VPtGa [P6_3/mmc] was studied in LDA (remark: not the ground state; doubtful), where its ΔEf equals -0.48 eV/atom.
inverse perovskite La3InO was studied in BEEF-vdW, where its ΔEf equals -1.45 eV/atom.
Ti3Co2Au3 [P-62m] was studied in WC (remark: doubtful: it includes the strain energy of another functional's geometry), where its ΔEf equals -0.45 eV/atom.
Within TPSS, NbCu2 [P6/mmm] is found to have a ΔEf of 0.00 eV/atom.